Simulation summary

formula; symmetry; functional; result
Zr3N2; R-3m; r2SCAN meta-GGA; closest Zr–N contact distance 2.29 angstrom
CuTl2I2Cl2; I4/mmm; r2SCAN+rVV10; "closest Cu–Cl contact distance 2.47 angstrom; closest Cu–I contact distance 2.73 angstrom; closest Tl–Cl contact distance 3.28 angstrom"
Al4Ga3Ti2; C2/m; r2SCAN meta-GGA; "first-neighbor distance r(Al–Al) 2.67 angstrom; closest Ti–Ga contact distance 2.67 angstrom; first-neighbor distance r(Ga–Ga) 2.69 angstrom"
Ba2GeTe2F2; P-4m2; r2SCAN+rVV10; "closest Ba–F contact distance 2.65 angstrom; closest Ge–Te contact distance 2.91 angstrom"
AlPS4; P-42c; r2SCAN+rVV10; "closest P–S contact distance 2.06 angstrom; closest Al–S contact distance 2.26 angstrom"
CuRhV6; Pm-3; r2SCAN meta-GGA; "first-neighbor distance r(V–V) 2.35 angstrom; closest V–Cu contact distance 2.63 angstrom; closest V–Rh contact distance 2.64 angstrom"
Ru5WHf2B2; P4/mbm; r2SCAN meta-GGA; "closest Ru–B contact distance 2.22 angstrom; closest W–Ru contact distance 2.63 angstrom; closest Hf–B contact distance 2.70 angstrom"
PuCe3N6; P-1; r2SCAN meta-GGA; "closest Pu–N contact distance 2.02 angstrom; closest Ce–N contact distance 2.30 angstrom"
Tb2CuGe4O12; P-1; r2SCAN+U; "closest Ge–O contact distance 1.73 angstrom; closest Cu–O contact distance 1.96 angstrom; closest Tb–O contact distance 2.26 angstrom"
Sc2YSe; Cmcm; r2SCAN meta-GGA; "closest Sc–Se contact distance 2.80 angstrom; closest Y–Se contact distance 2.99 angstrom"
SnPdTe3; P2_1/m; r2SCAN+rVV10; "closest Pd–Te contact distance 2.70 angstrom; closest Sn–Te contact distance 2.93 angstrom"
CoTa4P; P4/mcc; r2SCAN meta-GGA; "first-neighbor distance r(Co–Co) 2.48 angstrom; first-neighbor distance r(P–P) 2.48 angstrom; closest Ta–Co contact distance 2.56 angstrom"
Lu2CBr2; R-3m; r2SCAN+rVV10; "closest Lu–C contact distance 2.46 angstrom; closest Lu–Br contact distance 2.83 angstrom"
HfInTlBr6; P-31c; r2SCAN+rVV10; "closest Hf–Br contact distance 2.61 angstrom; closest In–Br contact distance 3.22 angstrom; closest Tl–Br contact distance 3.27 angstrom"
In3Pt4Mg; I4/mmm; r2SCAN meta-GGA; "closest Pt–In contact distance 2.81 angstrom; closest Mg–Pt contact distance 2.83 angstrom"
AgMn2Zr3; P4/mmm; r2SCAN meta-GGA; "closest Zr–Mn contact distance 2.90 angstrom; closest Zr–Ag contact distance 3.05 angstrom"
Zn2ZrSc3; P4/mmm; r2SCAN meta-GGA; "closest Sc–Zn contact distance 2.87 angstrom; closest Sc–Zr contact distance 3.23 angstrom"
IrNiWV; Pmmm; r2SCAN meta-GGA; "closest Ni–Ir contact distance 2.63 angstrom; closest V–W contact distance 2.63 angstrom"
CuBiAgO4; Imma; r2SCAN meta-GGA; "closest Cu–O contact distance 1.97 angstrom; closest Bi–O contact distance 2.15 angstrom; closest Ag–O contact distance 2.26 angstrom"
InMgAg2S4; I-4; r2SCAN meta-GGA; "closest Mg–S contact distance 2.45 angstrom; closest In–S contact distance 2.47 angstrom; closest Ag–S contact distance 2.51 angstrom"
SrPuP2O8; C2/m; r2SCAN meta-GGA; "closest P–O contact distance 1.50 angstrom; closest Pu–O contact distance 2.21 angstrom; closest Sr–O contact distance 2.54 angstrom"
NiYLa2; Pnma; r2SCAN meta-GGA; "closest Y–Ni contact distance 2.81 angstrom; closest La–Ni contact distance 2.85 angstrom"
Sn2Pt9Sb; P4/mmm; r2SCAN meta-GGA; "closest Pt–Sn contact distance 2.83 angstrom; first-neighbor distance r(Pt–Pt) 2.84 angstrom; closest Pt–Sb contact distance 2.85 angstrom"
GaZnTlCl4; P2_1/m; r2SCAN+rVV10; "closest Zn–Cl contact distance 2.23 angstrom; closest Ga–Cl contact distance 2.74 angstrom; closest Tl–Cl contact distance 3.14 angstrom"